First-principles data

When rhombohedral Ta₂TiNb₂C₅ [No. 160] is calculated with rMS-RPBEl, the volume is 11.0 Å³ per atom.